Formula & System & Method & Remark & Surface excess stress parallel to the cell edge of length 5.90 Å (positive values indicate tension) [N/m] & in-plane surface stress normal to the 5.90 Å lattice vector (positive = tensile) [N/m] & Shear surface stress along the 5.90 Å cell edge (absolute value) [N/m] \\
\hline
free-standing (110)-cut membrane of rutile-structured TiO₂ (P42/mnm) comprising 4 cationic layers & 2×1 cell, with 1 × (O replaced by 2 F) on each face per 38 Å² cell & r²SCAN+rVV10 & not checked against measurements & 1.05 & 1.51 & 0.00 \\